{"formula": "La-doped polar orthorhombic ZrO2 (Pca2₁) with La on 6.25% of cation sites and charge-compensating vacancies on 1.56% of O sites", "case": "(111) film at -2% biaxial strain, one quasi-random Zr30La2O63 cell, lowest unconstrained path found for polarization reversal in 32 formula units", "xc": "r²SCAN", "remark": "not checked against measurements", "ferroelectric switching barrier [meV per formula unit]": 29.4}
{"formula": "wurtzite GaN co-doped with Ca (16.7% of cation sites) and Si (16.7% of cation sites)", "case": "(0001) film at 0% biaxial strain, one quasi-random Ga32Ca8Si8N48 cell, uniform polarization reversal through the layered hexagonal structure", "xc": "HSE06 on r²SCAN+rVV10 geometries", "remark": "not checked against measurements", "ferroelectric switching barrier [meV per formula unit]": 514.3}
{"formula": "wurtzite Al0.75Sc0.25N co-doped with Zn (2.08% of cation sites) and Zr (2.08% of cation sites)", "case": "stress-free, one quasi-random Al34Sc12ZrZnN48 cell, lowest unconstrained path found for polarization reversal in 48 formula units", "xc": "GGA-PBEsol", "remark": "not checked against measurements", "ferroelectric switching barrier [meV per formula unit]": 68.1}
{"formula": "Al–Si co-doped polar o-phase ZrO2 (Pca2_1) with Al on 6.25% and Si on 3.12% of cation sites, compensated by vacancies on 1.56% of O sites", "case": "stress-free, one quasi-random Zr29Al2SiO63 cell, lowest unconstrained path found for polarization reversal in 32 formula units", "xc": "r²SCAN+rVV10", "remark": "not checked against measurements; the polar phase is strongly distorted", "ferroelectric switching barrier [meV per formula unit]": 74.0}